When a 2D sheet of rhombohedral ScSe$_3$Si (space group R-3) (4 layers) is calculated with DFT (r2SCAN), the hole effective mass m$_h$* harmonically averaged over directions is 4.692 m_e. We ran DFT-PBEsol on CsMgAgS2 (space group Cmme) and found that its strong optical absorption onset E$_{onset}$ at 10 μm⁻¹ is 3.275 eV, its reflectance (589 nm) is 18.46 %, its RI at 589 nm is 2.506, its Im(ñ) at 589 nm is 0.002, its RI at 193 nm is 1.736 and its Im(ñ) at 193 nm is 1.321. When monoclinic BaBr$_2$H$_2$O$_7$ (space group C2/c) is calculated with DFT (r2SCAN), the theoretical width of the largest electronic gap close to E$_F$ is 4.819 eV and the theoretical ε(lowest unoccupied) − ε(highest occupied) is 4.819 eV. When trigonal OSn$_2$Ti$_6$ (space group P-3m1) is calculated with SevenNet-l3i5 (machine-learned potential), the c$_{44}$ is 39.51 GPa, the Poisson's ratio (Hill) is 0.355, the polycrystalline P-wave velocity is 5.262 km/s, the transverse wave speed c$_T$ in a polycrystalline solid is 2.495 km/s and the Debye temperature Θ$_D$ from the average sound velocity is 330.4 K. When a neutral O self-interstitial in scheelite-type yttrium vanadate (24-atom cell) is calculated with DFT (r2SCAN), the displacement d$_{max}$ of the most displaced host atom is 0.581 angstrom. We ran hybrid DFT (HSE06) on monoclinic Cd$_2$Cs$_2$Cu$_2$SSe$_3$ (space group Cm) and found that its bulk modulus is 18 GPa. We ran hybrid DFT (HSE06) on a monoclinic Ca$_2$InPt$_2$(100) slab (space group C2/c) (4.8 Å film) and found that its DOS near E$_F$ (about ±0.2 eV) is 0.429 states/eV per atom. We ran WC on fcc cobalt metal and found that its magnetic moment is 1.62 μB per atom. When it is measured, the saturation moment per atom is 1.74 μB (fcc, saturation magnetization). When a neutral Ti-on-Sb antisite in Ti4N2PSb (space group P-6m2) (32-atom cell) is calculated with DFT (LDA), the DOS near E$_F$ (about ±0.4 eV) is 0.585 states/eV per atom. When tetragonal Ag$_3$Al$_4$Ba$_2$Ga (space group P-4m2) is calculated with r2SCAN+D3(BJ)+SOC (remark: doubtful: it includes the strain energy of another functional's geometry), the formation enthalpy is -0.25 eV/atom. We ran DFT-PBEsol on tetragonal GaNiV (space group I4mm) (remark: without LO-TO splitting) and found that its ω$_{max}$(Γ) is 268 1/cm. When the (110) surface of FeCo2Ni2 (space group I4mm) (5.2 Å film) is calculated with DFT-PBEsol, the theoretical band-gap energy is 0.00 eV. We ran DFT (LDA) on a neutral As-on-P antisite (site 2 of 3) in In8P3As5 (space group R3m) (48-atom cell, from the pure elements) (remark: doubtful: it includes the strain energy of another functional's geometry) and found that its E$_f$ is -0.07 eV. When a neutral vanadium-on-Fe antisite defect in rhombohedral Fe$_3$Ta$_2$V (space group R-3m) (24-atom cell) is calculated with DFT (r2SCAN) (remark: doubtful), the average outward displacement of the defect's nearest neighbors is 0.012 angstrom and the displacement d$_{max}$ of the most displaced host atom is 0.037 angstrom. When a neutral In vacancy (site 2 of 3) in rhombohedral As$_2$Ga$_5$In$_3$P$_6$ (space group R3m) (48-atom cell) is calculated with r2SCAN+rVV10, the maximum site-projected spin moment is 0.425 μB. When a neutral Au self-interstitial in tetragonal AuLaYZn (space group P4mm) (32-atom cell) is calculated with hybrid DFT (HSE06), the DOS near E$_F$ (about ±0.4 eV) is 0.627 states/eV per atom. When an orthorhombic KLiO(001) slab (space group Cmce) (12.8 Å film) is calculated with DFT-PBEsol, the theoretical minimum direct energy gap is 2.108 eV. We ran LAK on a Ge atom occupying a Ga lattice site (site 1 of 3) in trigonal Ga$_3$InSeTe$_3$ (space group P3m1) (1 in 12) (remark: doubtful: it includes the strain energy of another functional's geometry) and found that its substitution energy is 1.57 eV. We ran DFT (r2SCAN) on RhCu3 (space group I4/mmm) and found that its mean atomic volume is 12.1 A^3/atom. We ran hybrid DFT (HSE06) on Bi2Se3O10 (space group C2/c) (remark: doubtful: it includes the strain energy of another functional's geometry) and found that its formation enthalpy is -0.94 eV/atom. When a (010) slab of Mo$_2$TaW (about 9 Å thick (on the ordered crystal's own axes), with Nb for the outermost Mo) is calculated with DFT-PBEsol, the work function Φ is 4.72 eV. When a Sn atom occupying a Ta lattice site in orthorhombic copper(II) tantalate (CuTa$_2$O$_6$) (space group Immm) (1 in 8) is calculated with PBEsol+SOC (remark: doubtful: the moment doesn't fit the electron count, so bands are partly filled on this k-mesh), the M$_{tot}$ per cell is 2.178 μB, the maximum site-projected spin moment is 0.551 μB and the magnitude of the largest atomic orbital magnetic moment is 0.037 μB. When monoclinic K$_2$PbSSe (space group P2$_1$/m) is calculated with MVS, the electron effective mass is 0.52 m_e. We ran r2SCAN+SOC on hexagonal PRuTi (space group P-62m) (remark: doubtful: it includes the strain energy of another functional's geometry) and found that its formation enthalpy is -1.11 eV/atom.